With LAK, we obtain for the (001) surface of FeAsS [P21/c] (5.3 Å film) (remark: doubtful) a CBM depth below vacuum of 5.00 eV.

With HSE06@PBE, we obtain for a Na₅Cl₃I₂(1 0 0) slab [C2/m] (d_slab = 6.1 Å) a CBM depth below vacuum of 2.35 eV.

With HSE06@PBE, we obtain for a freestanding sheet of silicon phosphide [C2/m] (1L nanosheet) a CBM depth below vacuum of 3.58 eV.

With PBE, we obtain for the (001) surface of rock-salt ScN [Fm-3m] (11.3 Å film) a CBM depth below vacuum of 3.52 eV.

With HSE06@PBE, we obtain for the (001) surface of rock-salt MgS [Fm-3m] (12.9 Å film) a CBM depth below vacuum of 2.35 eV.

With HSE06@PBE, we obtain for an Al₂GaP₂As(11-20) slab [P3m1] (d_slab = 5.9 Å) a CBM depth below vacuum of 4.85 eV.

With PBEsol, we obtain for a Na₂ZnSnO₄(0 1 0) slab [C2/m] (d_slab = 4.7 Å) a CBM depth below vacuum of 3.95 eV.

Experiment gives AgCl (Fm-3m) an electron affinity of 3 eV. Calculations on a rock salt silver chloride(0 0 1) slab [Fm-3m] (d_slab = 16.8 Å) with r2SCAN yield a CBM depth below vacuum of 4.22 eV.